Simulation summary

When tetragonal Ag3Hg2In3Te8 (P-4) (pair: Ag Hg) is calculated with PET-MAD scaled to r2SCAN+rVV10, in a cluster expansion on structures that the potential relaxed and DFT didn't (remark: or higher), the complete disordering temperature (MLIP-based cluster expansion, scaled to DFT) is 4000 K.